Calculated properties

Within r2SCAN, painite (CaAl9ZrO15(BO3)) is found to have a rms displacement along one axis at 298 K (Ca) of 0.111 Å, a rms displacement along one axis at 298 K (Al) of 0.056 Å, a rms displacement along one axis at 298 K (Zr) of 0.049 Å, a rms displacement along one axis at 298 K (B) of 0.061 Å and a rms displacement along one axis at 298 K (O) of 0.062 Å.
Within r2SCAN, W2Ga5 (space group P4/mbm) is found to have a rms displacement along one axis at 298 K (W) of 0.061 Å and a rms displacement along one axis at 298 K (Ga) of 0.087 Å.
tetragonal HfSiS (space group P4/nmm) was studied in r2SCAN, where its rms displacement along one axis at 298 K (Hf) equals 0.056 Å, its rms displacement along one axis at 298 K (Si) equals 0.064 Å and its rms displacement along one axis at 298 K (S) equals 0.065 Å.
Within r2SCAN, orthorhombic copper silver selenide (space group Cmcm) is found to have a rms displacement along one axis at 298 K (Ag) of 0.223 Å, a rms displacement along one axis at 298 K (Cu) of 0.161 Å and a rms displacement along one axis at 298 K (Se) of 0.139 Å.